Calculated properties

r²SCAN predicts that interstitial H near the interface of SiO2 on relaxed Si0.25Ge0.75(001) (8.6 Å from interface 1 toward the Si0.25Ge0.75 bulk, bonded to 1 Ge and 1 Si when q = +1, to 1 Si when q = -1) (remark: one site in one model; the same calculation in HSE06 missed its lab check) has a transition level above valence band of Si0.25Ge0.75 (+1/-1) of 0.14 eV.